First-principles data

SiO2 on Si(001) (model 2), Si dangling bond (backed by three Si, a centre of the Pb family) near the interface, 1.2 Å into the Si from interface 2, total charge 0, reaction: Si-H + NH3 → Si-NH2 + H2 | RPBE (remark: one path at one site in one model; the bonds that change differ from those named; not checked against measurements) | Ea (forward) 1.83 eV